4H-silicon carbide, Mg-H pair ($\mathrm{Mg_{Si}}$–$\mathrm{H_{i}}$), 4H structure, net charge 0, near-Cs geometry, strictly C1
functional: r2SCAN
bond length r(H–C) at the defect centre (96-site cell, one-point Brillouin-zone sampling): 1.085 angstrom
net spin magnetic moment: 1 μ_B